B<sub>3</sub>GaN<sub>2</sub>P<sub>2</sub>, two-dimensional structure
functional: DFT (LDA)
remark: doubtful
electron affinity: 3.86 eV

ordered SnSe<sub>0.5</sub>Te<sub>0.5</sub>, two-dimensional structure, +2.4% biaxial strain in its plane
functional: DFT (r2SCAN)
electron affinity: 3.56 eV

ClCrO, two-dimensional structure, +1% uniaxial strain in its plane, at right angles to a shortest lattice vector
functional: PBEsol+U
electron affinity: 5.15 eV

BiOBr, sheet
functional: SCAN
electron affinity: 4.87 eV

AsClTe, two-dimensional structure
functional: DFT (LDA)
remark: doubtful
electron affinity: 3.81 eV

Br<sub>2</sub>Cd, two-dimensional structure, +2% uniaxial strain in its plane, at right angles to a shortest lattice vector
functional: DFT (r2SCAN)
electron affinity: 3.75 eV

S<sub>3</sub>Sb<sub>2</sub>, two-dimensional structure, -1.6% uniaxial strain along a shortest lattice vector
functional: DFT (LDA)
electron affinity: 4.28 eV

WMoS3Se, sheet, -1% uniaxial strain in its plane, at right angles to a shortest lattice vector
functional: DFT (PBEsol)
remark: doubtful
electron affinity: 4.16 eV

GeSb<sub>2</sub>Se<sub>4</sub>, two-dimensional structure
functional: DFT (r2SCAN)
remark: doubtful
electron affinity: 4.63 eV

InSbSnTe<sub>4</sub>, two-dimensional structure
functional: DFT (LDA)
remark: doubtful
electron affinity: 5.06 eV

ordered Hf<sub>0.8</sub>Zr<sub>0.2</sub>Se<sub>2</sub>, two-dimensional structure, +0.75% biaxial strain in its plane
functional: HISS+SOC
electron affinity: 4.81 eV

Ga<sub>2</sub>InSe<sub>2</sub>Te, two-dimensional structure, +2% uniaxial strain in its plane, at right angles to a shortest lattice vector
functional: DFT (LDA)
remark: doubtful
electron affinity: 4.19 eV

HfSe<sub>8</sub>Ti<sub>2</sub>Zr, two-dimensional structure, +1% uniaxial strain in its plane, at right angles to a shortest lattice vector, other dimensions held
functional: MS2
electron affinity: 5.32 eV

BiGeScTe<sub>4</sub>, two-dimensional structure, +0.75% biaxial strain in its plane
functional: DFT (r2SCAN)
remark: doubtful
electron affinity: 5.04 eV

C<sub>3</sub>NH<sub>5</sub>Cl, two-dimensional structure
functional: mBEEF
electron affinity: 2.67 eV

Mo<sub>2</sub>S<sub>6</sub>W, two-dimensional structure
functional: TASK
electron affinity: 4.13 eV

CuCl2, sheet, -1.2% uniaxial strain in its plane, at right angles to a shortest lattice vector
functional: HSE03
remark: doubtful: this k-mesh is coarse for a metal
electron affinity: 5.59 eV

AlSe, two-dimensional structure
functional: rev-vdW-DF2
electron affinity: 4.04 eV

InSe, two-dimensional structure, -0.8% uniaxial strain along a shortest lattice vector
functional: vdW-DF-C09
electron affinity: 4.31 eV

Ge2S3Se, sheet
functional: HSEsol
electron affinity: 5.60 eV

MoS<sub>6</sub>W<sub>2</sub>, two-dimensional structure
functional: hybrid DFT (HSE06)
electron affinity: 4.08 eV

Sn3S4Se2, sheet
functional: HSE06@PBE
electron affinity: 4.98 eV

ZrO2, sheet
functional: DFT (PBEsol)
electron affinity: 3.38 eV

ordered AlTe<sub>0.5</sub>Se<sub>0.5</sub>, two-dimensional structure
functional: HSEsol
remark: doubtful
electron affinity: 3.68 eV